r2SCAN+D3(BJ) gives hafnium disulfide (HfS2) (#227) an energy relative to the octahedral (1T) structure of 9.29 meV/atom.